When the band of the O-H stretch of hydrogen-bonded OH bonded to Si (the highest in wavenumber of 3 such; one mode per cell) at the reacting site after the step O-SiMe3* + Sn(NMe2)4 → O-Sn(NMe2)3* + SiMe3(NMe2) (earlier: SiMe3(NMe2) binds at O-H and loses NMe2 as HNMe2) on α-cristobalite SiO2(101) with 4.9 single silanols per nm² (1.6 nm² cell) is calculated with rev-vdW-DF2 (remark: the product may have lower forms), the average interatomic distance in the bonds that stretch is 0.988 Å.
We ran r²SCAN+rVV10 on the band of the symmetric C-H stretch of CH3 bonded to Al (one mode per cell) at the reacting site after the step AlMe3 → AlMe2* + Me* on bare Mo(110) surface (1.1 nm² cell) (remark: the product may have lower forms) and found that its average interatomic distance in the bonds that stretch is 1.095 Å and its bond-parallel Cartesian force constant k_∥ between the two bonded atoms is 29.9 eV/Å².
When the band of the Si-N stretch of NH2 bonded to Si (2 modes per cell) at the reacting site after the step N-H* + HfCl4 → N-HfCl3* + HCl on β-phase Si3N4 (10-10) surface with areal densities of 4.5 NH2/nm² and 4.5 NH/nm² (1.3 nm² cell) is calculated with r²SCAN+rVV10 (remark: the product may have lower forms), the average interatomic distance in the bonds that stretch is 1.730 Å and the bond-parallel Cartesian force constant k_∥ between the two bonded atoms is 19.8 eV/Å².
When the band of the O-H stretch of hydrogen-bonded OH bonded to two Al (the lower in wavenumber of 2 such; one mode per cell) at the reacting site before the step O-SiMe3* + AlMe3 → O-AlMe2* + SiMe4 (earlier: SiMe3(NMe2) binds at O-H and loses NMe2 as HNMe2) on hydroxylated α-Al2O3(0001) with a bridging OH density of 15.3 nm⁻² (1.4 nm² cell) is calculated with PBEsol, the average interatomic distance in the bonds that stretch is 0.987 Å.
When the band of the symmetric Ir-Si stretch of Si bonded to two C and two Ir (mixed with the skeletal bend at Si bonded to two C and two Ir; one mode per cell) at the reacting site after the step SiMe3* → SiMe2* + Me* (earlier: SiMe3(NMe2) dissociates at its bond to NMe2) on bare Ir(111) surface (1.0 nm² cell) is calculated with PBEsol (remark: the product may have lower forms), the average interatomic distance in the bonds that stretch is 2.377 Å.
We ran r²SCAN+rVV10 on the band of the O-H stretch of hydrogen-bonded OH bonded to Ga and In (one mode per cell) at the reacting site after the step O-ZrCl3* + H2O → O-ZrCl2(OH)* + HCl (earlier: ZrCl4 binds at O-H and loses Cl as HCl) on amorphous InGaZnO4 with 6.9 OH/nm² (1.2 nm² cell) (remark: one small patch, and a learned potential made the glass; other bonds also changed, which the equation doesn't show; the product may have lower forms) and found that its average interatomic distance in the bonds that stretch is 0.986 Å, its bond-parallel Cartesian force constant k_∥ between the two bonded atoms is 38.5 eV/Å² and its length of the H···O hydrogen bond is 1.76 Å.
We ran r²SCAN+rVV10 on the band of the symmetric Ru-N stretch of NH2 bonded to two Ru (2 modes per cell) at the reacting site after the step N2H4 → NH2* + NH2* (N2H4 dissociates at its N-N bond) on bare Ru(0001) surface (1.0 nm² cell) (remark: the product may have lower forms) and found that its average interatomic distance in the bonds that stretch is 2.114 Å and its bond-parallel Cartesian force constant k_∥ between the two bonded atoms is 6.9 eV/Å².
When the band of the Ge-O stretch of O bonded to Ge and Mo (mixed with the Mo-O stretch of O bonded to Ge and Mo; one mode per cell) at the reacting site after the step O-H* + MoO2Cl2 → O-MoO2Cl* + HCl on OH/H-terminated Ge(100)-(2×1) (one of each per dimer, all OH on the same side of the dimer row) (1.3 nm² cell) is calculated with rev-vdW-DF2 (remark: the product may have lower forms), the average interatomic distance in the bonds that stretch is 1.858 Å.